Computed values

elementary step Ru(CH2CHCHCH2)(CO)2* + * → Ru(CH2CHCHCH2)(CO)* + CO* on Ru(0001) by optB88-vdW//rev-vdW-DF2 (remark: this method puts whole depositions too far uphill) => Δ_rE for separately adsorbed species -0.34 eV
amorphous SiO2 with an areal OH density of 4.1 groups/nm², reaction O-H* + O-HfI3* → (O)2HfI2* + HI (later ligand exchange; following O-H* + HfI4 → O-HfI3* + HI; the grafted Hf is bonded to one O and one OH of the surface), A = 1.45 nm² per surface cell by RPBE//r2SCAN+rVV10 (remark: not checked against measurements; one patch of a glass that a learned potential made) => reaction energy with products at infinite separation 0.32 eV, E_rxn to the isolated products, best site sampled 0.07 eV, reaction energy with products still adsorbed 0.48 eV, product desorption energy -0.15 eV
the reaction RhF* → Rh* + F* on Rh(111) precovered with 23.8 B per nm², 1.01 nm² cell by r2SCAN+rVV10//rev-vdW-DF2 (remark: this method puts whole depositions too far uphill; the surface itself rearranges; a bond is so stretched that an adsorbate may be little more than its pieces; the layer rearranges into a lower form than its reference; an adsorbed state may be short-lived; the layer has a lower arrangement that the search missed; the slab's lower magnetic state isn't used) => Δ_rE for separately adsorbed species -1.61 eV
Si2H6* → 2 SiH3* on O-precovered Mo(110) (10.7 O/nm²), in-plane cell area 1.12 nm² by r2SCAN+rVV10//rev-vdW-DF2 (remark: not checked against measurements; the layer rearranges into a higher form than its reference, and a lower one may exist; an adsorbate has partly split; an adsorbed state may be short-lived; it may split as it lands; the layer has a lower arrangement that the search missed) => Δ_rE for separately adsorbed species -1.68 eV
pristine Co(0001), reaction MoO2Cl2 → MoO2Cl* + Cl*, A = 0.84 nm² per cell by optB88-vdW//r2SCAN+rVV10 (remark: not checked against measurements) => reaction energy with the products still adsorbed and the surface annealed, referenced to the separated reactants -2.69 eV
a-HfO2 slab with 6.7 surface OH per nm², reaction [C6H6N]* + MoO2Cl2 → Cl* + [C6H6N]MoO2Cl at a full inhibitor layer of aniline (bound by aniline + OH* → C6H6N* + H2O; 4.2 per nm²), less one molecule per cell,, A = 1.19 nm² per cell by HSE06-D3(BJ)//r2SCAN+rVV10 (remark: not checked against measurements; one patch of a glass that a learned potential made) => energy of the separated products relative to the separated reactants -0.23 eV
the reaction Ti(CH3)Cp2* → TiCp2* + CH3* on Al-terminated Al3Ti(110) by RPBE//rev-vdW-DF2 (remark: this method puts whole depositions too far uphill; a bond is so stretched that an adsorbate may be little more than its pieces) => Δ_rE for separately adsorbed species 0.15 eV
elementary step CH3C(CH2)(CH3)NH2* + * → CH3C(CH2)CH3* + NH2* on Cu(111) by optB88-vdW//rev-vdW-DF2 (remark: not checked against measurements) => Δ_rE for separately adsorbed species 0.06 eV
IrCl* → Ir* + Cl* on the Si-terminated IrSi(011) surface (b < a < c setting) by optB88-vdW//rev-vdW-DF2 (remark: this method puts whole depositions too far uphill) => Δ_rE for separately adsorbed species 0.03 eV
decomposition of the SiO adsorbate to O and Si adatoms on mixed Al/Rh-terminated RhAl(110) by RPBE//rev-vdW-DF2 (remark: not checked against measurements) => Δ_rE for separately adsorbed species 0.55 eV
elementary step IrCl(CO)2* + * → IrCl(CO)* + CO* on Ir(111) by r2SCAN+rVV10//rev-vdW-DF2 (remark: this method puts whole depositions too far uphill) => Δ_rE for separately adsorbed species -0.48 eV
clean Si(001)-(2×1) surface with Ge as the topmost atomic layer, reaction Sn (adatom) + Ge (top layer) → Sn (top layer) + Ge (adatom) (an adatom's exchange into the top layer), A = 2.36 nm² per surface cell by r2SCAN+rVV10 (remark: not checked against measurements) => reaction energy 0.41 eV, energy of reaction to the product, lowest-energy site found 0.20 eV
CH2* dissociation to CH* + H* over Si-precovered, Si-terminated CoSi2(111) (16.1 adatoms/nm²), in-plane cell area 1.12 nm² by r2SCAN+rVV10//rev-vdW-DF2 (remark: not checked against measurements) => Δ_rE for separately adsorbed species 0.51 eV
pristine W(110), reaction BuPO3H2 → O2P(OH)Bu* + H* (by O-H scission; BuPO3H2 = butylphosphonic acid), A = 1.13 nm² per cell by rev-vdW-DF2//r2SCAN+rVV10 (remark: not checked against measurements) => reaction energy with the products still adsorbed and the surface annealed, referenced to the separated reactants -3.40 eV
dissociation of adsorbed BN into adsorbed B and adsorbed N on the Si-terminated (111) surface of C54 TiSi2 by rev-vdW-DF2 (remark: not checked against measurements; the surface itself rearranges) => Δ_rE for separately adsorbed species -0.10 eV
SiCl3CH3* → CH3* + SiCl3* on Si-terminated RhSi(011) (MnP-type, b < a < c) by r2SCAN+rVV10//rev-vdW-DF2 (remark: not checked against measurements) => Δ_rE for separately adsorbed species -1.00 eV
a-Si3N4 with 4.3 NH2/nm² and 4.3 NH/nm², reaction Mo(PhEt)2 → Mo(PhEt)* + PhEt (Mo(PhEt)2 = bis(ethylbenzene)molybdenum), A = 1.16 nm² per cell by HSE06-D3(BJ)//r2SCAN+rVV10 (remark: not checked against measurements; a structure isn't fully relaxed; its edge-sharing tetrahedra may be unusually reactive; one patch of a glass that a learned potential made; the slab has a lower form) => energy of the separated products relative to the separated reactants 0.86 eV
reaction MoH2Cp2* + H* → MoHCp2* + H2* on Si-terminated tetragonal MoSi2(112) by rev-vdW-DF2 (remark: this method puts whole depositions too far uphill) => Δ_rE for separately adsorbed species 0.07 eV
fluorinated α-Al2O3(0001), with 15.3 F per nm², ligand transfer F* + Al(CH3)3 → CH3* + AlF(CH3)2, which hands CH3 to a top Al atom (originally bonded to 3 O and 3 F), 1.37 nm² cell by r2SCAN+rVV10 (remark: not checked against measurements; a surface atom is also pulled from its site; the product has a lower form) => net reaction energy including product desorption, relative to the separated reactants 2.19 eV, E_des of the gaseous product 1.84 eV
NHNH* → 2 NH* on Ni(111) by optB88-vdW//rev-vdW-DF2 (remark: not checked against measurements) => Δ_rE for separately adsorbed species -1.82 eV
reaction Pt(CH3)2(cod)* + H* → Pt(CH3)(cod)* + CH4* on Si-terminated PtSi(011) (axes b < a < c), cod: 1,5-cyclooctadiene by RPBE//rev-vdW-DF2 (remark: this method puts whole depositions too far uphill) => Δ_rE for separately adsorbed species -0.67 eV
the reaction SiI2OC(CH3)(CHC(CH3)(O))* → SiIOC(CH3)(CHC(CH3)(O))* + I* on Ru/Si-terminated CsCl-type RuSi(110) by rev-vdW-DF2 (remark: not checked against measurements) => Δ_rE for separately adsorbed species -0.10 eV
(001)-(2×1) surface of Si, clean away from the reaction site, reaction SiH2Cl* → SiH2* + Cl* (decomposition of an adsorbed fragment; the group's Cl moves to a surface Si atom that is three or more bonds from its site, and its Si atom bonds to a surface Si atom that is two bonds from its site) at the two atoms of one dimer (Si-SiH2Cl and Si-Cl), A = 2.36 nm² per surface cell by HSE06-D3(BJ)//r2SCAN+rVV10 (remark: not checked against measurements; a state with two lone dangling bonds may have a lower, spin-polarized form) => reaction energy -0.56 eV